DFT results

P21/c Hf$_{0.75}$Zr$_{0.25}$O$_2$ with 12.5% of the cations replaced by Ga, charge-balanced by O vacancies at 3.12% site concentration, stress-free, Hf$_{21}$Zr$_7$Ga$_4$O$_{62}$ SQS supercell, one configuration; r2SCAN+rVV10; monoclinic angle 98.9 degrees; volume per cation site 34.24 Å³
monoclinic (P21/c) Hf0.75Zr0.25O2 with Ca on 3.12% of the cation sites and compensating vacancies on 1.56% of the O sites, stress-free, one quasi-random Hf23Zr8CaO63 cell; r2SCAN+rVV10; monoclinic angle 99.3 degrees; volume per cation site 34.63 Å³
(Sc, W) co-doped monoclinic ZrO$_2$ (P21/c) with 12.5% Sc and 6.25% W on the cation sites, stress-free, Zr$_{26}$Sc$_4$W$_2$O$_{64}$ SQS supercell, one configuration; r2SCAN+rVV10; monoclinic angle 99.1 degrees; volume per cation site 34.52 Å³